First-principles data

With r²SCAN+rVV10, we obtain for AgCuPd2 (10-11) [No. 166] a surface energy of 1.80 J/m².
With DD-r²SCANH with spin-orbit coupling, we obtain for SnGa2ZnN4 [No. 31] an excess of the least direct gap over the band gap by DD-r2SCANH of 0.00 eV.
With r2SCAN, we obtain for Sn2InPt6Ni3Sb6 [No. 63] a shear modulus of 45 GPa and a Young's modulus of 122 GPa.
Calculations on Zn3Na6Si3Se8S4 [No. 121] with r²SCAN+rVV10 yield a density of 3.83 g/cm³, an energy above competing phases of 40 meV/atom and a cohesive energy of 3.49 eV/atom.
With r²SCAN+rVV10, we obtain for HfSi2N4 [No. 166] a net moment of 0.00 μB per atom.
With the study of a defect (r²SCAN, along one configuration coordinate), we obtain for a P substitutional on S (PS) in MgAg2GeS4 [No. 82] a defect's Huang-Rhys factor of 6.6 and a room-temperature width of the acceptor's emission band of 0.27 eV.
With r²SCANh, we obtain for Ca16HgTi15O48 [P-1] a density of 4.31 g/cm³ and an energy above competing phases of 37 meV/atom.
Calculations on Al2Hg3Mg2Li2S9 [No. 1] with r²SCAN+rVV10 yield a calculated least direct gap of 2.12 eV.
Calculations on the (112) surface of HfZn [Cmcm] with PBEsol yield a surface energy of 1.99 J/m².
With r2SCAN, we obtain for the (100) surface of AcTa3O9 [Pnma] a surface energy of 1.21 J/m².
Calculations on the (010) surface of Al7BN8 [Cm] with r²SCAN+rVV10 yield a surface energy of 2.96 J/m².
With r2SCAN, we obtain for InTiRh2 [No. 123] an energy of formation of -0.67 eV per atom.
With r2SCAN, we obtain for the (210) surface of Ir2GaAl [Fm-3m] a work function of 4.65 eV.
Calculations on Al2O3 [No. 15] with r2SCAN yield an energy of formation of -3.27 eV per atom. In the lab, Al2O3 (α, R-3c) shows a formation enthalpy of -1675.7 kJ/mol.
Calculations on CsCl-type RhHf with r2SCAN yield a density of 13.56 g/cm³, an energy above competing phases of 71 meV/atom, a cohesive energy of 6.78 eV/atom and a states at Fermi level of 0.86 per eV per atom.
With r2SCAN, we obtain for NaLiLa4Co2O12 [P21/c] a bulk modulus of 110 GPa.